## ZnO (zinc monoxide), Tc replacing Zn, charge +2, spin 1/2, about Cs symmetry, nucleus: Zn with 4 O at 1.92 to 2.10 Å, 3.04 Å from the atom with the most spin, mean of 2 alike
HSE06 hybrid DFT results
remark: the ground state is unsure
CQ(⁶⁷Zn): 31.4 MHz
η_EFG: 0.13
site spin magnetisation (Voronoi-cell integration): 0.002 electrons
s contribution to the site's PAW-sphere spin magnetisation: 0.001 electrons